AcNbO4 [I41/a], temperature: 600 / Boltzmann equation in PBEsol / directionally averaged phonon thermal conductivity at 600 K calculated with PBEsol: 1.80 W/m·K